When the reaction Si2H6(g) + H* → SiH3* + SiH4(g) (exchange with a surface group; the molecule's Si atom gives one of its own H atoms to the leaving group, and takes the surface's) at a surface Si atom on H-covered Si(001)-2×1, strained by +3.0% in its plane (2.51 nm² cell) is calculated with transition-state theory on ωB97M-V//r2SCAN+rVV10 with a CCSD(T) cluster correction (remark: not checked against measurements), the lg(k/s⁻¹), adsorbed state → TS, at 800 °C is 3.8 and the lg(k/s⁻¹), adsorbed state → TS, at 1000 °C is 5.2.
When the reaction O-SiMe3* + O3 → O-SiMe2(OOOMe)* (oxidant's insertion; following O-H* + SiMe3(NMe2) → O-SiMe3* + HNMe2; the grafted Si is bonded to one O of the surface) on α-cristobalite SiO2(101) with 4.9 single silanols per nm² (1.63 nm² cell) is calculated with transition-state theory on r2SCAN+rVV10 (remark: not checked against measurements; one determinant describes ozone poorly), the lg(k/s⁻¹), adsorbed state → TS, at 300 °C is 2.5 and the lg(k/s⁻¹), adsorbed state → TS, at 400 °C is 3.8.
When the reaction GeH4(g) → GeH3* + H* (dissociative adsorption; GeH3 goes to the Ge atom and H to the Si atom) at the two atoms of one dimer (bare Si and bare Ge) on otherwise H-passivated Si(001)-2×1 surface (2.36 nm² surface cell) is calculated with transition-state theory on r2SCAN+rVV10 (remark: this method missed its lab check on barriers), the lg(k/s⁻¹), adsorbed state → TS, at 800 °C is 10.6 and the lg(k/s⁻¹), adsorbed state → TS, at 1000 °C is 10.9.